Computed values

compound & space group & method & volume [Å³ per atom] \\
\hline
BaCa2Zn2CdIn & R3m & PET-OMAD-S (machine-learned potential) & 28.6 \\